{"compound": "(110) GeIn₃O₆ surface", "space_group": "Cmc2₁, #36", "method": "r2SCAN", "non-dissociative H₂ adsorption energy with the r2SCAN functional [eV]": -0.07}